Simulation summary

crystal & space group & theory & result & measured \\
\hline
PtNiCu3 & P3m1 & EAM (force field) & second-order elastic constant C11 101.8 GPa; second-order elastic constant C12 140.3 GPa; second-order elastic constant C13 67.69 GPa; second-order elastic constant C33 184.5 GPa; second-order elastic constant C44 18.54 GPa & - \\
fcc Pt & - & GFN1-xTB (tight binding) & second-order elastic constant C11 198.3 GPa; second-order elastic constant C12 187.3 GPa; second-order elastic constant C44 -15.27 GPa & C11 346.7 GPa (single crystal, 300 K), C12 251 GPa (fcc), C44 76.5 GPa (fcc) \\